Computed values

Q: What does DFT-HSE06 give for Mn$_{5}$HgTl$_{2}$Rb$_{2}$Te$_{8}$ (P2$_{1}$2$_{1}$2)?
A: The calculated energy gap including spin-orbit interaction is 1.63 eV.

Q: What does r²SCAN+rVV10 give for Al$_{4}$GeSiTe$_{2}$ (Cm)?
A: The B$_{0}$ is 37 GPa.

Q: What does DFT-r2SCAN give for Y$_{4}$BaLi$_{2}$Te$_{6}$ (R3m)?
A: The total magnetic moment per atom is 0.00 μB/atom.

Q: What does DFT-r2SCAN give for Ta$_{2}$Sc$_{5}$B$_{12}$ (C2/m)?
A: The maximum zone-center phonon frequency without the nonanalytic correction is 848 cm⁻¹, the frequency of the lowest-lying optical mode is 56 cm⁻¹ and the root-mean-square vibrational frequency is 537 cm⁻¹.

Q: What does DFT-HSE06 give for Mo$_{2}$WZrO$_{8}$ (Cmc2$_{1}$)?
A: The calculated smallest direct band-gap energy E$_{g}$,dir is 2.07 eV, the calculated energy gap including spin-orbit interaction is 2.04 eV, the ρ$_{calc}$ is 6.80 g/cm³ and the energy above the convex hull of competing phases is 84 meV/atom.

Q: What does r²SCAN+rVV10 give for the Sn$_{3}$AsTe$_{2}$ (01-13) surface (P-3m1)?
A: The surface energy is 0.42 J/m2.

Task: estimate the DFT-r2SCAN result for the ReZr$_{8}$ (12-32) surface (R-3).
Answer: workfunction 3.34 eV

Task: estimate the DFT-PBEsol result for Li$_{6}$C$_{3}$Cl$_{2}$ (C2/m).
Answer: modulus of elasticity in shear 11 GPa and Young's modulus E 29 GPa

Task: estimate the HSE06 with spin-orbit coupling where it matters, over all directions result for LuCuZnTe3 (R3m).
Answer: effective mass of electrons 0.45 m_0

Task: estimate the r²SCAN+U result for Mn$_{4}$B$_{6}$O$_{13}$ (I-43m).
Answer: ρ$_{calc}$ 3.71 g/cm³ and energy above the convex hull of competing phases -2 meV/atom

Q: What does DFT-r2SCAN give for the Nb$_{2}$TaHO$_{3}$ (102) surface (P4/mmm)?
A: The workfunction is 4.00 eV.

Q: What does r²SCAN+rVV10 give for LiBSe$_{2}$ (P-4m2)?
A: The B$_{0}$ is 64 GPa.